Computed values

- Bi2STe2, sheet: PBEsol (remark: doubtful) IP 6.11 eV
- AsP, isolated sheet, isotropic in-plane strain of -0.75%: rSCAN IP 4.66 eV
- SnSe2, isolated sheet: PBEsol IP 5.98 eV
- GaS, isolated sheet: PBEsol+D3(BJ) IP 6.25 eV
- BaSn3O4, sheet: PBEsol (remark: doubtful) IP 3.06 eV
- InSbSTe2, isolated sheet: PBE (remark: doubtful) IP 5.85 eV
- GaTe, isolated sheet: PBE IP 5.31 eV
- Ga2TeSe, isolated sheet, isotropic in-plane strain of -0.5%: PBEsol (remark: doubtful) IP 5.29 eV